Calculated properties

HfTiC2, (100) thin film, approximately 10 Å thick, {110} in cubic notation, with chromium replacing the outermost titanium / PBEsol / nearest-neighbor distance averaged over all atoms: 2.071 Å / geometric thickness (center to center of the outermost atoms): 7.809 Å / distance from a substituent to the closest unsubstituted atom of the slab: 1.884 Å
YTaN2O in Pmc21, (010) slab, slab thickness = 18.4 Å / AM05 / ionisation energy: 4.93 eV
Nb2FeGa3 in P63/mmc, (10-10) slab, slab thickness = 13.1 Å / HSE06 (remark: doubtful: it includes the strain energy of another functional's geometry) / surface formation energy: 1.72 J/m²
Cs2NiBrCl5 in I4mm / PET-OMat-S (machine-learned potential) / second-order elastic constant C44: 3.64 GPa / Poisson's ratio (Voigt–Reuss–Hill average): 0.335